DFT-HSE06 predicts that the (010) surface of InAl3P3As (Cm) (4.0 Å film) has a calculated bandgap of 2.8 eV.
PET-OMat-S (machine-learned potential) gives ordered Ta<sub>1.75</sub>Nb<sub>0.25</sub>C (P3m1) an elastic constant C<sub>44</sub> of 87.93 GPa and a Poisson's ratio (Hill) of 0.292.
DFT-r2SCAN gives Ti2V6C4AsP3 (Cm) a volume of 12 Å^3/atom.
MS-PBEl gives a nanosheet of ordered MoSe<sub>1.5</sub>Te<sub>0.5</sub> (remark: doubtful) a CBM depth below vacuum of 4.1 eV.
B3PW91 gives ordered Mg<sub>0.25</sub>Cd<sub>0.5</sub>Zn<sub>0.25</sub>O (Cmmm) (remark: doubtful: it includes the strain energy of another functional's geometry) a mixing energy relative to Cd<sub>3</sub>ZnO<sub>4</sub> and Mg<sub>3</sub>ZnO<sub>4</sub> in the Cmmm structure of 91.38 meV/atom.
DFT-HSE06 gives a neutral thallium vacancy (site 1 of 2) in Mg<sub>2</sub>Tl (P31m) (54-atom cell, Mg-rich) (remark: doubtful: it includes the strain energy of another functional's geometry) a formation energy of 0.6 eV.
DFT-PBEsol predicts that RuRhPt<sub>2</sub>Al<sub>4</sub> (P4mm) has an elastic constant C<sub>33</sub> of 377.3 GPa, an elastic constant C<sub>44</sub> of 102.1 GPa and a Poisson's ratio (Hill) of 0.337.
r²SCAN+D3(BJ) gives a tellurium-on-selenium substitution (site 2 of 5) in TaSn<sub>4</sub>Se<sub>10</sub> (P-3m1) (1 in 30) a ΔE<sub>sub</sub> of 0.7 eV.